Calculations on interstitial Ru in monoclinic HfO2 (space group P21/c) (charge +3, spin 1/2, about Ci symmetry, nucleus: Hf with 7 O at 2.03 to 2.22 Å, 3.0 Å from the atom with the most spin, mean of 2 alike) with PBEsol on HSE06 geometries yield an atomic spin population (Voronoi partitioning) of 0.001 electrons.
Calculations on a Cl(C)-Oᵢ pair in 4H-silicon carbide (space group #186) (4H polytype, charge 0, spin 1/2, on the quasi-cubic site of C, about Cs symmetry, nucleus: Si with 4 C at 1.90 to 1.91 Å, 3.38 Å from the atom with the most spin) with r²SCAN on HSE06 geometries yield an atomic spin population (Voronoi partitioning) of 0.017 electrons.
With DD-PBE0 on HSE06 geometries, we obtain for an Asᵢ center in diamond cubic silicon (space group #227) (charge 0, spin 1/2, about Cs symmetry, nucleus: Si with 4 Si at 2.36 Å, 5.29 Å from the atom with the most spin, mean of 2 alike) an atomic spin population (Voronoi partitioning) of 0.009 electrons.
Calculations on a C(Si)-Vac(N) pair in beta-silicon nitride (space group #176) (charge -2, spin 1/2, on the N site with 3 Si at a mean 1.74 Å, about C1 symmetry, nucleus: Si with 4 N at 1.72 to 1.77 Å, 3.05 Å from the atom with the most spin) with r²SCAN on HSE06 geometries yield an atomic spin population (Voronoi partitioning) of 0.021 electrons.